{"formula": "Fe4Pd4Ni", "sg": "I4/mmm", "case": "(001) surface, 7.2 Å film", "xc": "SOGGA", "net magnetic moment [μB/atom]": 1.6}
{"formula": "Ti3Co2", "sg": "P4/mmm", "case": "(110) surface, 6.2 Å film", "xc": "r²SCAN+rVV10", "remark": "doubtful", "net magnetic moment [μB/atom]": 0.1}
{"formula": "ScFe4As2", "sg": "P4_2/mnm", "xc": "HISS", "net magnetic moment [μB/atom]": 1.5}
{"formula": "MnAu2Ag", "sg": "I-4m2", "case": "(100) surface, 8.0 Å film", "xc": "DFT (PBEsol)", "net magnetic moment [μB/atom]": 1.1}
{"formula": "PtNi3", "sg": "I4/mmm", "case": "(100) surface, 9.0 Å film", "xc": "r2SCAN meta-GGA", "net magnetic moment [μB/atom]": 0.7}
{"formula": "PrRuGe", "sg": "P4/nmm", "case": "(100) surface, 4.2 Å film", "xc": "DFT (PBEsol)", "net magnetic moment [μB/atom]": 0.6}
{"formula": "GdCuS2", "sg": "P2_1/c", "xc": "HSE06 hybrid DFT", "net magnetic moment [μB/atom]": 1.8}
{"formula": "CrW5B8", "sg": "C2", "xc": "r2SCAN meta-GGA", "net magnetic moment [μB/atom]": 0.1}
{"formula": "SmNi2B2C", "sg": "I4/mmm", "case": "(100) surface, 5.4 Å film", "xc": "HSE06 hybrid DFT", "net magnetic moment [μB/atom]": 1.0}
{"formula": "HfFe4Ge2", "sg": "P4_2/mnm", "xc": "HSE12s", "net magnetic moment [μB/atom]": 1.7}
{"formula": "Cr5Al", "sg": "P4/mmm", "case": "(101) surface, 5.5 Å film", "xc": "DFT (PBEsol)", "remark": "doubtful", "net magnetic moment [μB/atom]": 0.4}
{"formula": "NpB12", "sg": "Fm-3m", "xc": "DFT (PBEsol)", "remark": "doubtful", "net magnetic moment [μB/atom]": 0.2}
{"formula": "Co5Pd", "sg": "P-3m1", "case": "(10-10) surface, 4.4 Å film", "xc": "DFT-LDA", "net magnetic moment [μB/atom]": 1.5}
{"formula": "ZrNb4Mn5", "sg": "P4/mmm", "case": "(101) surface, 9.0 Å film", "xc": "HSE12s", "remark": "doubtful: the cells may be in different spin or electronic states, so their differences needn't come from the stated change", "net magnetic moment [μB/atom]": 0.7}
{"formula": "Ba2LaRhO6", "sg": "Fm-3m", "case": "(110) surface, 12.0 Å film", "xc": "BLYP", "net magnetic moment [μB/atom]": 0.2}
{"formula": "Tm2Au2In", "sg": "P4/mbm", "xc": "HSEsol", "net magnetic moment [μB/atom]": 0.8}
{"formula": "NdTeCl", "sg": "P4/nmm", "xc": "r2SCAN meta-GGA", "net magnetic moment [μB/atom]": 1.0}
{"formula": "CrZn4Ir4", "sg": "Cm", "xc": "DFT-LDA", "net magnetic moment [μB/atom]": 0.2}
{"formula": "NpO2F2", "sg": "R-3m", "xc": "MS0", "net magnetic moment [μB/atom]": 0.2}
{"formula": "Co2Cu2Ag3Al", "sg": "P4mm", "xc": "DFT-LDA", "net magnetic moment [μB/atom]": 0.2}
{"formula": "Cs2CrF6", "sg": "Fm-3m", "case": "(110) surface, 6.3 Å film", "xc": "PBEsol+SOC", "net magnetic moment [μB/atom]": 0.2}
{"formula": "Mn2Ga2Sn", "case": "(0001) surface slab, about 15 Å thick (on the ordered crystal's own axes)", "xc": "WC", "net magnetic moment [μB/atom]": 1.0}
{"formula": "Mg2VI6", "sg": "C2/m", "case": "sheet, 1 layer", "xc": "HSE12", "net magnetic moment [μB/atom]": 0.3}
{"formula": "FeCoPtNi", "sg": "I-4m2", "case": "(100) surface, 7.3 Å film", "xc": "MS-B86bl", "net magnetic moment [μB/atom]": 1.5}
{"formula": "YMn2Si2", "sg": "I4/mmm", "xc": "optB86b-vdW", "net magnetic moment [μB/atom]": 0.7}
{"formula": "Co6AgIrAl8", "sg": "Pm-3m", "xc": "r2SCAN meta-GGA", "remark": "doubtful", "net magnetic moment [μB/atom]": 0.2}
{"formula": "Fe4Pt2Pd2GaSi2Ge", "sg": "I4mm", "xc": "SCAN+rVV10", "net magnetic moment [μB/atom]": 0.7}
{"formula": "angelellite (Fe4As2O11)", "xc": "TM", "remark": "not the ground state", "net magnetic moment [μB/atom]": 1.1}
{"formula": "Sc3FeRu2Si3", "sg": "Amm2", "xc": "DFT-LDA", "net magnetic moment [μB/atom]": 0.0}
{"formula": "GdCuCd", "sg": "P-62m", "case": "(10-10) surface, 6.4 Å film", "xc": "r2SCAN meta-GGA", "net magnetic moment [μB/atom]": 2.7}
{"formula": "CrPd3Cu3", "sg": "P63/m", "case": "(0001) surface, 11.0 Å film", "xc": "DFT (PBEsol)", "remark": "not the ground state", "net magnetic moment [μB/atom]": 0.5}
{"formula": "TiMnFePt", "sg": "F-43m", "case": "(110) surface, 4.2 Å film", "xc": "DFT (PBEsol)", "remark": "doubtful", "net magnetic moment [μB/atom]": 0.7}